rev-vdW-DF2//r2SCAN+rVV10 run on fluorinated monoclinic ZrO2(-111), with 18.0 F per nm², reaction Zr(NMe3)* + 4 F* → Zr vacancy + ZrF4(NMe3)(g) at a top Zr atom (originally bonded to 6 F; already out on the surface, 6.4 Å from its lattice site), in a rebuilt form of the surface, 1.33 nm² cell (remark: not checked against measurements; the surface has many rebuilt forms, and lower ones may exist; the surface is metastable, as it has a lower form) finished: etch product desorption energy = 2.50 eV
ωB97M-V//r2SCAN+rVV10 run on GaF3(01-12) at its sixfold site, reaction Ga(NMe2)3* → Ga vacancy + Ga(NMe2)3(g) at a top Ga atom (originally bonded to 6 F), 2.01 nm² cell (remark: not checked against measurements; a state may be metastable) finished: etch product desorption energy = 5.23 eV
r2SCAN+rVV10 run on 5-coordinate surface site on α-AlF3(01-12), reaction Al(N2H4)2* + 3 F* → Al vacancy + AlF3(N2H4)2(g) at a top Al atom (originally bonded to 5 F), surface unit cell of 1.92 nm² (remark: not checked against measurements; a state may be metastable) finished: etch product desorption energy = 6.18 eV
HSE06-D3(BJ)//r2SCAN+rVV10 run on amorphous ZrF4, reaction Zr(C2H5)3* + F* → Zr vacancy + ZrF(C2H5)3(g) at a top Zr atom (originally bonded to 6 F), surface unit cell of 1.39 nm² (remark: not checked against measurements; one site of one small amorphous model) finished: etch product desorption energy = 2.72 eV
HSE06-D3(BJ)//r2SCAN+rVV10 run on SnF4(001), reaction Sn(OCH3)3* + F* → Sn vacancy + SnF(OCH3)3(g) at a top Sn atom (originally bonded to 6 F), surface unit cell of 1.65 nm² (remark: not checked against measurements) finished: etch product desorption energy = 4.35 eV